Simulation summary

With Boltzmann equation in r²SCAN, with Mg's mass set to 209, we obtain for trirutile-type Bi2MgO6 (temperature: 300, grain: 50, mass of: Mg, mass: 209.0) a mean lattice thermal conductivity in grains of 50 nm at 300 K by the Boltzmann equation in r2SCAN, with one element's mass changed of 6.07 W/(m K).

Calculations on rhombohedral SrThAsP (R3m) (temperature: 300, grain: 50, mass of: P, mass: 74.9) with Boltzmann equation in r²SCAN+rVV10, with P's mass set to 74.9 yield a mean lattice thermal conductivity in grains of 50 nm at 300 K by the Boltzmann equation in r2SCAN, with one element's mass changed of 4.49 W/(m K).